Computed values

Q: What does HSEsol give for a (001)-oriented Rh2Si surface (space group Pnma, no. 62) (thickness t = 11.1 Å) (remark: doubtful: it includes the strain energy of another functional's geometry)?
A: The surface energy per unit area is 2.6 J/m².